Compound & System & Functional & Remark & Thermochemical threshold energy at 0 K [eV] \\
\hline
Cl-atom loss on electron ionization of gaseous BiCl$_{2}$ (products: BiCl⁺ + Cl + 2 e⁻) & - & r2SCAN-D4//ωB97X-D3(BJ) & not checked against measurements & 11.07 \\
the gas-phase dissociative ionization e⁻ + IrMe3 → IrMe2⁺ + CH3 + 2 e⁻ & - & PBE0-D3(BJ)//ωB97X-D3(BJ) & not checked against measurements; includes a large, rough spin-orbit shift & 10.48 \\
the gas-phase dissociative ionization e⁻ + WCl5(NHMe) → WCl5⁺ + NHMe + 2 e⁻ & - & B2GP-PLYP-D3(BJ)//ωB97X-D3(BJ) & not checked against measurements & 10.93 \\
electron-induced heterolytic cleavage SnH$_{2}$(SiH$_{3}$) → SnH(SiH$_{3}$)⁺ + H⁻ with isomerization of the cation in the gas phase & - & ωB97M-V//ωB97X-D3(BJ) & not checked against measurements & 8.72 \\
gas-phase ion-pair formation e⁻ + Ge(OH)(Me-amd) → Ge(Me-amd)⁺ + OH⁻ + e⁻ & Me-amd: N,N'-dimethylacetamidinato & PBE0-D3(BJ)//ωB97X-D3(BJ) & not checked against measurements & 8.15 \\
the gas-phase ion-pair formation e⁻ + GeHF2Cl → GeHF2⁺ + Cl⁻ + e⁻ & - & CCSD(T)//ωB97X-D3(BJ) & not checked against measurements & 9.57 \\
S-atom loss on electron ionization of gaseous WOS (products: WO⁺ + S + 2 e⁻) & - & CCSD(T)//ωB97X-D3(BJ) & not checked against measurements; some of this molecule's thresholds have a large triples correction; a ground state's spin is unsure & 12.66 \\
gas-phase dissociative electron attachment e⁻ + Sn(tBu)(NMe2)3 → Sn(tBu)(NMe2)2 + NMe2⁻ & - & B2GP-PLYP-D3(BJ)//ωB97X-D3(BJ) & not checked against measurements & 2.03 \\